First-principles data

We ran GGA-PBEsol on the band of the bend of OH bonded to Hf and Si (one mode per cell) at the reacting site after the step O-H* + O-Hf(OMe)3* → (O)2Hf(OMe)2* + MeOH (earlier: Hf(OMe)4 monomer binds at O-H and loses OMe as MeOH) on amorphous SiO2 with 4.1 OH/nm² (in-plane cell area of 1.5 nm²) (remark: such values missed their lab check in r2SCAN+rVV10; one small patch, and a learned potential made the glass; the product may have lower forms) and found that its harmonic frequency is 1025 cm^-1.